Computed values

compound, symmetry, functional, remark, net magnetization [μB/atom]
rhombohedral MgLu₂Ni₉, "R3m, no. 160", DFT (PBEsol), doubtful, 0.14